DFT results

Compound & Space group & Case & Theory & Remark & Result \\
\hline
tavorite FeSO4F & C2/c, monoclinic & Ti incorporated on the Fe sublattice, substituted fraction x = 1/4 & DFT-r2SCAN & not the ground state & M_tot per cell 14 Bohr magnetons; highest spin moment of any atom 3.998 Bohr magnetons \\
monoclinic Cu3AgCd2Si2Te8 & C2, monoclinic & - & DFT-r2SCAN & - & hole effective mass (harmonic mean over directions) 0.198 m_0; mixing enthalpy with respect to I-42m Cu2CdSiTe4 and I-42m Ag2CdSiTe4 3.249 meV/atom \\
tetragonal Ta2RuPt(100) slab & I4/mmm, tetragonal & 6.1 Å thick film & DFT-r2SCAN & - & workfunction 4.67 eV \\
tetragonal TaPd8(100) slab & I4/mmm, tetragonal & 8.2 Å thick film & DFT-r2SCAN & - & calculated electronic band gap 0.00 eV \\